Mg3SSe2 (Immm); PBEsol; ΔEf: -1.3 eV atom⁻¹
hexagonal Pt3YB2 (P6/mmm, hexagonal); PET-OMat-S (machine-learned potential); ΔEf: -0.6 eV atom⁻¹